Calculations on ZrGa₂ (Cmmm) with r2SCAN+rVV10 yield an E_form of -0.64 eV per atom.

Calculations on Gd₂Si₄CN₆ (P2₁/c) with r²SCAN yield an E_form of -1.37 eV per atom.

Calculations on Zn₈Ta₇O₂₄(AsO₄) (Cm) with r2SCANh yield an E_form of -2.38 eV per atom.

Calculations on Cd11In(CN2)12 (C2/m) with B3LYP yield an E_form of 0.11 eV per atom.

With r2SCAN+rVV10, we obtain for cubic perovskite CsCaBr₃ (Pm3̄m) an E_form of -2.25 eV per atom.

With HSE, we obtain for PrNiBi (F4̄3m) an E_form of -0.82 eV per atom.

Calculations on VCo₂Ni (R3̄m) with r²SCAN yield an E_form of -0.11 eV per atom.

With HSE, we obtain for La₂SF₄ (P3̄m1) an E_form of -3.58 eV per atom.